* Mo₅WTaP₇ (space group P3m1, no. 156): PBEsol density of states N(E) averaged over approximately EF ± 0.4 eV 0.394 states/eV per atom
* Sn2Si4CGe5 (space group P1), In substituting for Sn (site 1 of 2), 1 in 4: WC density of states N(E) averaged over approximately EF ± 0.4 eV 0.150 states/eV per atom